Simulation summary

Formula & Space group & Method & Average volume per atom [A^3/atom] \\
\hline
Ni4CoRh4 & I4/mmm & DFT-PBEsol & 11.8 \\